Calculated properties

At the RPA@r2SCAN level, CuSnO2 in P4mm (remark: doubtful: the cell and its end members may not have kept one structure) shows a ΔH_mix relative to SnO (P4/nmm) and CuO (P4/nmm) of 49.99 meV atom⁻¹.
At the rev-vdW-DF2 level, Cu3SnO4 in I4mm (remark: doubtful: the cell and its end members may not have kept one structure) shows a ΔH_mix relative to SnO (P4/nmm) and CuO (P4/nmm) of 43.80 meV atom⁻¹.